Computed values

Task: estimate the DFT-r2SCAN result for SrRh2Ir (space group R-3m).
Answer: μ_0M_s 0.041 T and spin polarisation P(E_F) -18 %

Q: What does DFT-r2SCAN give for La₂Ni₃RuP₄ (space group P4̄m2)?
A: The μ_0M_s is 0.047 T and the spin polarisation P(E_F) is 13 %.